tetragonal CaO3Ti perovskite
functional: HSE06
calculated smallest direct band-gap energy E_g,dir: 3.90 eV
experiment: CaO3Ti (orthorhombic perovskite, Pnma): smallest direct gap = 3.5 eV (Gamma-Gamma, approximate)